Computed values

Formula; Space group; Case; Functional; Mean O 1s core-level shift due to screening [eV]
HfV2O6; C2/m; -; DFT (r2SCAN); 1.16
MnRh2O4; Fd-3m; -; DFT (r2SCAN); 0.54
M'-yttrium orthotantalate; P2/c; element: O; DFT (r2SCAN); 1.60
MgMo2O4; Fd-3m; -; DFT (r2SCAN); 1.32